First-principles data

When Ni2In-type MnPtGa is calculated with r²SCAN, the formation energy per atom is -0.66 eV atom⁻¹.

We ran PBEsol on Sc2Co4SnGe (P4/mmm) and found that its formation energy per atom is -0.46 eV atom⁻¹.

When GeMoO5 (P4/nmm) is calculated with r2SCAN+rVV10, the D_calc is 4.62 g/cm³, the ΔE vs. competing phases is 130 meV/atom and the crystal binding energy relative to isolated atoms is 5.35 eV atom⁻¹.

We ran r²SCAN on BaO (Amm2) and found that its computed direct gap Eg^dir is 1.38 eV. In the lab, BaO (NaCl type, Fm-3m) shows a smallest direct gap of 3.98 eV (single crystal, 2 K, direct gap at X point).

We ran r²SCAN on KBa5Ni6O18 (P-62m, #189) and found that its cell volume per atom is 13.2 Å3/atom.

When WMo2Ni3Si3 (Pnma, #62) is calculated with r²SCAN, the shear modulus G is 105.4 GPa and the Young's modulus (Y) is 278 GPa.

When MoNi4P (C2/m, #12) is calculated with r²SCAN, the computed band-gap energy is 0.00 eV.

We ran r2SCAN+rVV10 on La3MoS6 (Pmc21, #26) and found that its net spin moment is 0.00 μB/atom.

We ran r²SCAN on Pd7Te (Fm-3m, #225) and found that its formation energy per atom is -0.12 eV atom⁻¹.

When MgInO2 (P4/nmm, #129) is calculated with r²SCAN, the cell volume per atom is 14.0 Å3/atom.

We ran r²SCAN on Al2IrO5 (Cmcm, #63) and found that its D_calc is 6.40 g/cm³, its ΔE vs. competing phases is 203 meV/atom and its crystal binding energy relative to isolated atoms is 5.78 eV atom⁻¹.

When WRh3As5 (Pnma, #62) is calculated with r2SCAN+rVV10, the D_calc is 9.74 g/cm³, the ΔE vs. competing phases is 145 meV/atom, the crystal binding energy relative to isolated atoms is 4.94 eV atom⁻¹ and the density of states at the Fermi energy is 0.39 per eV per atom.